{"compound": "hexagonal TaNbVN3", "space_group": "P-6", "system": "S_N, 11.1% S", "method": "DFT (PBEsol)", "a-axis length [angstrom]": 5.168, "c lattice constant [angstrom]": 2.849, "⟨dNN⟩ (dopant site, 5-fold coordination) [angstrom]": 2.299, "change in average atomic volume [%]": 5.647}
{"compound": "Fe2O3", "space_group": "R-3c", "system": "(0001) surface, 6.6 Å film", "method": "WC", "remark": "doubtful: it includes the strain energy of another functional's geometry", "surface energy σ [J m-2]": 1.37, "lab value": "Fe2O3 (haematite, R-3c): mean surface energy = 1.357 J/m² (surface free energy in vacuo)"}
{"compound": "PdSe2", "space_group": "Pa-3", "system": "(010) surface, 9.4 Å film", "method": "DFT (PBE)", "average nearest-neighbor distance [angstrom]": 2.474, "slab thickness between the outermost nuclei [angstrom]": 7.875, "minimum interatomic distance [angstrom]": 2.401}
{"compound": "monoclinic SnSi2Ge3(010) surface", "space_group": "Cm", "system": "8.1 Å film, hydrogen-capped", "method": "HSE06 hybrid DFT", "ionization potential [eV]": 4.96}
{"compound": "monoclinic SnGe4SiN8", "space_group": "Pm", "system": "S_N (site 5 of 8), 12.5% S", "method": "r2SCAN meta-GGA", "a-axis length [angstrom]": 8.653, "unit-cell edge length b [angstrom]": 3.189, "c lattice constant [angstrom]": 8.430, "⟨dNN⟩ (dopant site, 3-fold coordination) [angstrom]": 2.373, "change in average atomic volume [%]": 11.44}
{"compound": "hexagonal V3S4", "space_group": "P63/m", "method": "vdW-DF", "density of electronic states g(E) within roughly 0.4 eV on either side of the Fermi level [states/eV per atom]": 0.584}
{"compound": "Ba2SrZr2SnO9", "space_group": "Cmmm", "method": "rigid-ion Morse (force field)", "remark": "doubtful: the cell and its end members may not have kept one structure", "mixing energy relative to Ba3Zr2SnO9 and Sr3Zr2SnO9 in the Cmmm structure [meV atom⁻¹]": -0.685}
{"compound": "monoclinic ordered Ge0.625Si0.375", "space_group": "Cm", "system": "Si_Ge^{×} (site 4 of 10), 32-atom cell, Ge-rich", "method": "PET-OMat-S (machine-learned potential)", "formation energy [eV]": -0.05}